Calculated properties

At the DFT (PBEsol) level, AgBC4PN3 [R3m] shows a m_h* (harmonic average over directions) of 2.165 m₀, a Voigt–Reuss–Hill shear modulus of 4.35 GPa, a Hill Young's modulus E_H of 12.61 GPa, a highest Γ-point phonon frequency of the simulation cell of 2267 1/cm, a VRH Poisson's ratio of 0.450 and a longitudinal sound velocity v_l (polycrystalline) of 4.882 km/s.
According to DFT (PBEsol), CuLaBaS2Se [Cmcm] has a m_h* (harmonic average over directions) of 0.646 m₀.
At the PBEsol+D3(BJ) level, SrBaSbCl [R3m] shows a m_h* (harmonic average over directions) of 0.470 m₀.
According to AM05, Cu2ZnI4 [P-42m] has a m_h* (harmonic average over directions) of 0.657 m₀, a Voigt–Reuss–Hill shear modulus of 12.13 GPa, a Hill Young's modulus E_H of 30.91 GPa, an elastic stiffness constant C11 of 33.16 GPa and an elastic stiffness constant C12 of 16.63 GPa.